First-principles data

Calculations on InGaAlP3 in P3m1 with MACE-MPA-0 (machine-learned potential) yield a ΔHf of -0.40 eV atom⁻¹.